Calculated properties

## L12 TiIr<sub>3</sub>
r²SCAN results
ρ(300 K): 13.0 μΩ-cm

## alpha-TiCr<sub>2</sub>
r²SCAN results
ρ(300 K): 14.0 μΩ-cm

## PaPt3 [P63/mmc]
PBEsol + SOC results
ρ(300 K): 34.0 μΩ-cm

## Mn9Co7 [Pm-3m]
GGA-PBEsol results
ρ(300 K): 16.0 μΩ-cm

## Y<sub>2</sub>PSe [R-3m]
r²SCAN results
ρ(300 K): 18.0 μΩ-cm

## Sn3Ge [P-4m2]
PBEsol + SOC results
ρ(300 K): 23.0 μΩ-cm

## Co<sub>3</sub>SnGe<sub>2</sub> [P6/mmm]
PBEsol + SOC results
ρ(300 K): 9.0 μΩ-cm

## Mg<sub>4</sub>RuIrGe<sub>2</sub> [P-6m2]
PBEsol + SOC results
ρ(300 K): 30.0 μΩ-cm

## BaRuIrGe2 [I-4m2]
PBEsol + SOC results
ρ(300 K): 23.0 μΩ-cm

## Y4SiSe2S [P2/m]
r²SCAN results
ρ(300 K): 24.0 μΩ-cm

## YNi4As2 [P42/mnm]
r²SCAN results
ρ(300 K): 41.0 μΩ-cm

## PdBi [P6<sub>3</sub>/mmc]
r²SCAN results
ρ(300 K): 11.0 μΩ-cm

## HfTi<sub>2</sub>N<sub>3</sub> [Immm]
PBEsol + SOC results
ρ(300 K): 18.0 μΩ-cm

## L12 NbRu<sub>3</sub>
r²SCAN results
ρ(300 K): 13.0 μΩ-cm

## tetragonal Fe<sub>2</sub>B [I4/mcm]
GGA-PBEsol results
ρ(300 K): 17.0 μΩ-cm
measured: resistivity = 38 μΩ cm (293 K)

## SrAuIn<sub>3</sub> [I4mm]
PBEsol + SOC results
ρ(300 K): 17.0 μΩ-cm